{"compound": "CoHo2In8(101)", "space_group": "P4/mmm", "system": "terminated by In over In and Ho and, on the other side, terminated by In over Ho", "method": "r²SCAN", "mean surface energy [J/m²]": 0.97, "mean tensile surface stress averaged over directions [N/m]": 1.6}
{"compound": "BaHg(111)", "space_group": "Pm-3m", "system": "terminated by Hg over Ba and, on the other side, terminated by Ba over Hg", "method": "r²SCAN", "mean surface energy [J/m²]": 0.52, "mean tensile surface stress averaged over directions [N/m]": 0.5}
{"compound": "Ca2O8W3(22-3)", "space_group": "Cm", "system": "terminated by WO2 (out of Ca2O8W3) over Ca2W2O6 (out of Ca2O8W3) and Ca2O8W3", "method": "r²SCAN+U", "mean surface energy [J/m²]": 1.51, "filled surface states above valence top [eV]": 0.41, "mean tensile surface stress averaged over directions [N/m]": 0.0}
{"compound": "CCr3Nb3(100)", "space_group": "Fd-3m", "system": "terminated by Cr2C2 over 2 Cr and, on the other side, terminated by 2 Cr over Nb", "method": "r²SCAN", "mean surface energy [J/m²]": 3.40, "mean tensile surface stress averaged over directions [N/m]": 0.3}
{"compound": "Au4GaSi3Sr2(100)", "space_group": "P-4m2", "system": "terminated by SrAu2Si2 over SrAu2GaSi and, on the other side, terminated by SrAu2GaSi over SrAu2Si2", "method": "r²SCAN", "mean surface energy [J/m²]": 0.90, "mean tensile surface stress averaged over directions [N/m]": 1.7}
{"compound": "CdMgSe2(100)", "space_group": "P-4m2", "system": "terminated by MgSe over CdSe and, on the other side, terminated by CdSe over MgSe", "method": "r²SCAN+rVV10", "mean surface energy [J/m²]": 0.56, "filled surface states above valence top [eV]": 0.13, "mean tensile surface stress averaged over directions [N/m]": 0.2}
{"compound": "C36 HfZn2", "space_group": "P63/mmc", "system": "(0001) surface, ending in Hf over Zn and, on the other side, ending in 3 Zn over Hf and Zn", "method": "r²SCAN", "mean surface energy [J/m²]": 1.76, "mean tensile surface stress averaged over directions [N/m]": 1.8}
{"compound": "CoFeGe2Sr(103)", "space_group": "I-4m2", "system": "terminated by Fe over Ge and, on the other side, terminated by Co over Ge", "method": "r²SCAN", "mean surface energy [J/m²]": 0.94, "mean tensile surface stress averaged over directions [N/m]": 0.0}
{"compound": "C40 tantalum disilicide(10-10)", "system": "terminated by Ta over 2 Si and, on the other side, terminated by 2 Si over Si", "method": "r²SCAN", "mean surface energy [J/m²]": 2.42, "mean tensile surface stress averaged over directions [N/m]": 1.2}
{"compound": "H8Li3N4Na(112)", "space_group": "I-4", "system": "terminated by NaLiH over H and, on the other side, terminated by LiH over LiH and NH2", "method": "r²SCAN", "mean surface energy [J/m²]": 0.23, "mean tensile surface stress averaged over directions [N/m]": -0.1}
{"compound": "CrH2", "space_group": "I4/mmm", "system": "(110) surface, ending in 2 H over Cr and, on the other side, ending in Cr over 2 H", "method": "r²SCAN", "mean surface energy [J/m²]": 1.81, "mean tensile surface stress averaged over directions [N/m]": 1.3}
{"compound": "B2BiFO4(0001)", "space_group": "P3_2", "system": "terminated by O over 2 O and, on the other side, terminated by F over O", "method": "r²SCAN", "mean surface energy [J/m²]": 0.82, "filled surface states above valence top [eV]": 0.24, "empty surface states below conduction bottom [eV]": 1.11, "mean tensile surface stress averaged over directions [N/m]": 0.3}
{"compound": "CaCo2GeSi", "space_group": "I4mm", "system": "(001) surface, ending in half a plane of Ca over Si and, on the other side, ending in half a plane of Ca over Ge", "method": "r²SCAN", "mean surface energy [J/m²]": 1.32, "mean tensile surface stress averaged over directions [N/m]": 0.7}
{"compound": "α-MnMoO4-type chromium orthovanadate(001)", "system": "terminated by 2 O over Cr (out of CrO) and 2 O and, on the other side, terminated by O (out of CrO) over V", "method": "r²SCAN+U", "mean surface energy [J/m²]": 0.88, "filled surface states above valence top [eV]": 0.36, "empty surface states below conduction bottom [eV]": 0.42, "mean tensile surface stress averaged over directions [N/m]": 0.7}
{"compound": "In3Sr4Zn(100)", "space_group": "P4/mmm", "system": "terminated by a half-occupied layer of Sr over ZnIn3", "method": "r²SCAN", "mean surface energy [J/m²]": 0.84, "mean tensile surface stress averaged over directions [N/m]": 0.4}
{"compound": "CuAl2-type RhZr2(110)", "system": "terminated by Zr over 2 Rh and, on the other side, terminated by 2 Zr over Zr", "method": "r²SCAN", "mean surface energy [J/m²]": 1.86, "mean tensile surface stress averaged over directions [N/m]": 1.4}